Computed values

With HSE06, we obtain for Mg2Cd3Se5 (I-4m2) a computed smallest valence-to-conduction band separation at the same k-point of 2.19 eV, a computed electronic band gap Eg with SOC included of 2.06 eV, a theoretical density of 4.64 g/cm3 and a formation energy ΔEcp relative to the most competing phases of 4 meV/atom.

Calculations on Cd5TeSe4 (P3m1) with the study of doping limits (r2SCAN+rVV10, against HSE06's band edges) yield an n-type doping limit below the conduction band minimum of -0.65 eV and a VBM-referenced Fermi energy at the hole-doping limit of -0.65 eV.

With HSE06, we obtain for tetragonal zircon BiVO4 (I41/amd) a computed band gap of 3.68 eV.

Calculations on Li2PbI4 (Cmmm) with r2SCAN+rVV10 yield an incompressibility of 19 GPa.

With r2SCAN+rVV10, we obtain for AgInSnS4 (Imma) a net spin moment of 0.00 μB per atom.

Calculations on La4AuO4I3 (Amm2) with r2SCAN+rVV10 yield a formation energy of -2.90 eV atom⁻¹.

With r2SCAN+rVV10, we obtain for the (010) surface plane of Mg2CdSe3 (Cc) an ionization potential (IP) of 6.45 eV.

Calculations on rock-salt ScN (Fm-3m) with r²SCAN yield a formation energy of -2.18 eV atom⁻¹. Experiment gives it a formation enthalpy of -68 kcal/mol, or -1.47 eV/atom (298 K).